Simulation summary

| compound | symmetry | system | theory | largest shift of a host atom [Å] |
|---|---|---|---|---|
| bct Sn | I4/mmm | C_i× defect, 32 atoms per supercell | DFT-PBEsol | 0.262 |
| ScTaH2 | Pmmm | C_i× defect, 32 atoms per supercell | DFT-PBEsol | 0.196 |
| Li3VO4 | Pmn21 | neutral O vacancy (site 3 of 3), 32-atom cell | DFT-PBE | 0.210 |
| Li3N | P6/mmm | neutral H interstitial, under +1% of biaxial strain in the (0001) plane, 32-atom cell | DFT-PBE | 0.625 |
| CrB-type CaSi | - | O_i× defect, 32 atoms per supercell | DFT-PBEsol | 0.196 |
| LiBSTe | Pmm2 | B_Li× defect, 32 atoms per supercell | DFT-PBEsol | 0.747 |
| BaSrTi2O6 | P4mm | neutral Li interstitial, 30-atom cell | DFT-PBE | 0.459 |
| ilmenite-type LiNbO3 | - | H_i× defect, 40 atoms per supercell | DFT-PBEsol | 0.350 |